First-principles data

GLLB-SC gives Al2Te5 in Cmc21 (+2% biaxial strain in the (001) plane) a calculated smallest direct gap of 2.005 eV.